Calculated properties

[r2SCAN+rVV10] otherwise H-passivated Si(111) surface, reaction SiH3Cl(g) → SiH2Cl* + H* (dissociative adsorption) at two neighbouring top atoms (bare Si and bare Si), in-plane supercell area 1.15 nm²: zero-point correction to E_a from the adsorbed state = -0.05 eV, difference in zero-point energy between the transition state and the separated reactants = -0.04 eV, zero-point energy correction to the adsorption energy before reaction = 0.01 eV, zero-point vibrational energy (ZPVE) correction to the reaction energy of the product relative to the separated reactants = 0.04 eV
[r2SCAN+rVV10] α-cristobalite SiO2(101) with 4.9 Q3 silanols (single Si-OH) per nm², reaction Hf-O-H* + ZnEt2 → Hf-O-ZnEt* + C2H6 (next cycle's ligand exchange; following O-H* + HfCl4 → O-HfCl3* + HCl and then O-HfCl3* + H2O → O-HfCl2(OH)* + HCl and then O-HfCl2(OH)* + H2O → O-HfCl(OH)2* + HCl and then O-HfCl(OH)2* + H2O → O-Hf(OH)3* + HCl; the grafted Hf is bonded to one O and one OH of the surface), in-plane supercell area 1.63 nm²: zero-point correction to E_a from the adsorbed state = -0.12 eV, difference in zero-point energy between the transition state and the separated reactants = -0.08 eV, zero-point energy correction to the adsorption energy before reaction = 0.04 eV, zero-point energy correction to the reaction energy from the separated reactants to the separated products = 0.03 eV
[r2SCAN+rVV10] bare tetragonal SrTiO3(001), TiO2-ended, etch step *OH + *OH → *O + H2O(g) (H2O forming from OH and a neighbouring OH; once the site has reacted with 2 HBr), 1.21 nm² cell (remark: the initial surface may have a lower form): ΔZPE‡ = -0.08 eV, ZPE(separated products) − ZPE(reactants) = -0.10 eV
[r2SCAN+rVV10] clean Si(001)-(2×1) surface, reaction Si3H8(g) → SiH(SiH3)2* + H* (dissociative adsorption) at the two atoms of one dimer (bare Ge and bare Ge), in-plane supercell area 2.36 nm²: zero-point correction to E_a from the adsorbed state = -0.03 eV, difference in zero-point energy between the transition state and the separated reactants = -0.03 eV, zero-point energy correction to the adsorption energy before reaction = 0.00 eV, zero-point vibrational energy (ZPVE) correction to the reaction energy of the product relative to the separated reactants = 0.00 eV
[r2SCAN+rVV10] adsorbate-free GaN(10-10), etch step (*N)2(*NCl)GaCl → the surface without it + GaCl(g) (GaCl leaving; once the site has reacted with 1 Cl2), A_cell = 0.99 nm² (remark: it's only for a move to another site; the saddle may be that of another motion): zero-point correction to the activation barrier = -0.05 eV
[r2SCAN+rVV10] otherwise H-covered Ge(001)-2×1, reaction SiH3* + H* → SiH2* + H2(g) (elimination from an adsorbed fragment; the group's H leaves with the other site's H) at the two atoms of one dimer (Ge-SiH3 and Ge-H), 2.56 nm² cell: zero-point energy difference between transition state and initial state = -0.15 eV
[r2SCAN+rVV10] fluorinated β-Ga2O3(010) with 11.6 F/nm², ligand transfer F* + AlCl3 → Cl* + AlFCl2, which hands Cl to a top Ga atom (originally bonded to 3 F and 2 O), 1.37 nm² slab cell (remark: the surface is metastable, as it has a lower form): zero-point vibrational energy correction to the barrier from the adsorbed state = 0.00 eV, ΔZPE‡ (separated reactants → TS) = 0.05 eV, zero-point correction to the adsorption energy before reaction = 0.04 eV, zero-point energy correction to the reaction energy, from separated reactants to separated products = 0.01 eV
[r2SCAN+rVV10] 4H-SiC(0001), with one H on each top Si atom, etch step (*C)3SiH + CH3(g) → (*C)3Si• + CH4(g) (CH3• taking H), 0.98 nm² cell (remark: on the hexagonally stacked one of this polytype's two terraces): ZPE(TS) − ZPE(adsorbed reactant) = -0.03 eV, zero-point correction to the barrier measured from the separated reactants = -0.01 eV, ZPE correction to the reactant adsorption energy = 0.02 eV, zero-point energy correction to the reaction energy from separated reactants to separated products = 0.16 eV